Calculated properties

Zn3S2Se in R3
functional: PET-MAD-S 1.6 (machine-learned potential)
ΔEf: -0.96 eV/atom

Ta2ZrNbSi3Ge in Pm, 1 + 1 superlattice
functional: MACE-MPA-0 (machine-learned potential)
ΔEf: -0.36 eV/atom